1. LaScTe2 (R-3m, #166): r2SCAN+rVV10 nearest neighbours (Sc–Te) 2.95 Å, nearest neighbours (La–Te) 3.22 Å
2. UHSeI (R3m, #160): r2SCAN+rVV10 volume 23.9 Å³/atom
3. BaS2F10 (C2/c, #15): r2SCAN+rVV10 bulk over shear modulus 2.30, longitudinal sound speed 2.93 km/s, transverse sound speed 1.54 km/s, mean sound speed 1.72 km/s, Debye temperature 211 K, minimum lattice thermal conductivity 0.57 W/(m K)
4. KTlAgCl3 (P21/m, #11): r2SCAN+rVV10 shifted to the HSE06 gap onset of direct absorption at 1 per μm 3.75 eV, calculated onset above band gap 0.25 eV, onset of direct absorption at 10 per μm 4.89 eV, direct absorption at 589 nm 0.00 per μm, efficiency of an ideal solar cell 0.5 μm thick by direct absorption 0.5 %
5. LiGeSbF6 (P3): DFT (r2SCAN) r2SCAN gap without the coupling 4.57 eV
6. Bi2NiZrO6 (P21/c, #14): r2SCAN+U log moment slope with log volume 0.00, hydrostatic bulk modulus 156 GPa
7. Pd5AgAs (P4/mmm, #123): DFT (r2SCAN) colour CIELAB (L*) 79, colour CIELAB (a*) 1, colour CIELAB (b*) 2, colour CIELAB (C*) 2
8. ScMgAu2Al2 (P-3m1, #164): DFT (r2SCAN) states at Fermi level with spin-orbit coupling 0.36 per eV per atom